LAK on r²SCAN geometries run on amorphous InGaZnO4 quenched at 3 K/ps, In atom (bonded to 4 O at 2.06 to 2.13 Å), melt-quench model no. 1, without defects (remark: such values missed their lab check, which had only other elements; a learned potential made the glass; the sign means little, as η is near 1) finished: ¹¹⁵In quadrupolar coupling constant C_Q = -188 MHz